Crystal	Space group	System	Theory	Remark	Result
CoFe2Sc2O7	P63mc	-	r2SCAN+U	-	spin-spiral energy gain over the lowest collinear state 5.3 meV per magnetic atom; twist rate of the spin spiral 726 ° per nm; pitch length of the magnetic spiral 5 angstrom; deviation from collinearity of the nearest mutually rotated spins in the spin spiral 78 deg
Ca2Zr4MnZnAs7	R3m, #160	-	r2SCAN	-	modulus of elasticity in shear 54 GPa; Young's modulus 133 GPa
Sr4CaSi2	P21/m	-	r2SCAN	the magnetic order is undecided	magnetization M 0.03 Bohr magnetons per atom
HfNi2N	Cmcm	-	r2SCAN	-	calculated density 11.37 g/cm3; E_hull (compound itself excluded from the hull) 608 meV/atom; energy of cohesion 5.48 eV atom⁻¹; density of states at the Fermi energy 0.40 per eV per atom
MnRu2Se5	P2_1, #4	-	r2SCAN+rVV10	-	E_form -0.60 eV atom⁻¹
Th4CoPd14In	C2/m, #12	-	r2SCAN	-	E_form -0.79 eV atom⁻¹
PbAu2O5	Cmcm, #63	-	r2SCAN+rVV10	-	E_form -0.39 eV atom⁻¹
(0001)-oriented LiCuTe surface	P6_3mc, #186	-	r2SCAN+rVV10	may be polar	surface energy per unit area 0.62 J m-2
SrMn3HfN5	Cmc2_1, #36	-	r2SCAN	-	calculated density 6.65 g/cm3; E_hull (compound itself excluded from the hull) 210 meV/atom; energy of cohesion 4.97 eV atom⁻¹
ordered K0.5Li0.5O	C2/m, #12	-	r2SCAN	-	E_hull (compound itself excluded from the hull) 23 meV/atom
(0 0 1)-oriented Pd6BiSe2 surface	I4mm, #107	-	r2SCAN	-	surface energy per unit area 0.30 J m-2
Ca3TiO5	R-3m	-	r2SCAN	-	volume 14.9 Å^3/atom
Cs2NaLuAl2V8Si14O46	P2, #3	-	r2SCAN+U+rVV10	-	magnetization M 0.00 Bohr magnetons per atom
BaGa4C5	P21/m	-	r2SCAN+rVV10	-	E_form -0.22 eV atom⁻¹
SrAl2SiO3N2	P212121	-	diffusion Monte Carlo on cohesion (with LDA's fixed nodes, against r2SCAN)	-	DMC correction to E_coh 0.00 eV atom⁻¹
Ti3Co8ZnSi4	Pm-3m	(110) surface	r2SCAN	-	surface energy per unit area 2.26 J m-2
InGa2Ge3	Ama2	-	r2SCAN	-	calculated density 5.75 g/cm3; E_hull (compound itself excluded from the hull) 52 meV/atom; energy of cohesion 3.23 eV atom⁻¹; density of states at the Fermi energy 0.22 per eV per atom
FeZrF7	Fddd, #70	-	r2SCAN+U+rVV10	-	calculated density 4.06 g/cm3; E_hull (compound itself excluded from the hull) 24 meV/atom
CrHfO5	P2_12_12, #18	-	r2SCAN+rVV10	-	E_form -2.61 eV atom⁻¹
Sr2N2S	I4_1/amd, #141	-	r2SCAN	-	maximal altermagnetic spin-splitting energy 0.30 eV; average altermagnetic spin splitting 0.063 eV; stabilization energy of the best altermagnetic state over the best non-altermagnetic state 49.5 meV per magnetic atom
Fe4Os3Ir9	Pm-3n	-	r2SCAN	-	modulus of elasticity in shear 164 GPa; Young's modulus 418 GPa
Mo2O5	Pc	-	r2SCAN+U	-	incompressibility 58 GPa
VRh3Bi12	R-3	-	r2SCAN+rVV10	-	calculated density 10.39 g/cm3; E_hull (compound itself excluded from the hull) 74 meV/atom; energy of cohesion 3.38 eV atom⁻¹; density of states at the Fermi energy 0.50 per eV per atom
Nb7Fe8Sb8	F-43m, #216	double counting: fixed, bands: pbesol, kelvin: 600	PBEsol+DMFT at 600 K with a fixed double counting	-	magnetic-ion PDOS normalized to the total DOS at the poorer DMFT gap edge (0 when the gap is absent or determined by a wide band) 0.00 %